Calculated properties

## TaPd17Zn7Al7 [F-43m]
DFT (r2SCAN) results
calculated density: 9.54 g/cc
E_hull (compound itself excluded from the hull): 55 meV per atom
atomisation energy per atom: 4.21 eV/atom
electronic DOS g(E_F): 0.28 per eV per atom